- Nb6CN5 in P-6m2, Sn substituting for Nb (site 1 of 3), 1 in 24: HSE06 electronic density of states near the Fermi level (within about 0.4 eV) 0.246 states/eV per atom
- Fe7Ir in I4/mmm, No. 139: r2SCAN electronic density of states near the Fermi level (within about 0.4 eV) 0.653 states/eV per atom, spin polarization near the Fermi level -49.61 %, largest local spin magnetic moment μ_spin 2.871 μ_B
- Nb3Mo3SnGe in R3, No. 146, neutral N interstitial defect, 32-atom simulation cell: SG4 electronic density of states near the Fermi level (within about 0.4 eV) 0.470 states/eV per atom
- Ta5NbRu6 in C2/m, No. 12: PBEsol electronic density of states near the Fermi level (within about 0.4 eV) 0.673 states/eV per atom